First-principles data

W2Mo2SeTe7 (space group P3m1), +2% uniaxial strain along [1-100] / r2SCAN+rVV10 / a-axis lattice constant: 3.565 Å / length of lattice vector c: 28.05 Å / ρ_calc: 8.338 g cm⁻³ / mean nearest-neighbour distance: 2.696 Å / shortest Se–X distance (X in the first shell): 2.573 Å / longest Se–X distance (X = first-shell neighbor): 2.591 Å
C12H24N2S2 (space group P-1) / r2SCAN+D3(BJ) / a-axis lattice constant: 4.576 Å / length of lattice vector b: 6.039 Å / length of lattice vector c: 13.91 Å / ρ_calc: 1.236 g cm⁻³ / mean nearest-neighbour distance: 1.126 Å / shortest S–X distance (X in the first shell): 1.671 Å
W2CoAg (space group Pmm2) / r2SCAN / a-axis lattice constant: 2.700 Å / length of lattice vector b: 4.411 Å / length of lattice vector c: 4.901 Å / ρ_calc: 15.21 g cm⁻³ / mean nearest-neighbour distance: 2.683 Å / shortest Ag–X distance (X in the first shell): 2.680 Å
Au2GaPb2 (space group Cmc21), -0.75% [100] uniaxial strain / r2SCAN / a-axis lattice constant: 4.288 Å / length of lattice vector b: 13.69 Å / length of lattice vector c: 8.790 Å / ρ_calc: 11.31 g cm⁻³ / mean nearest-neighbour distance: 2.713 Å / shortest Ga–X distance (X in the first shell): 2.590 Å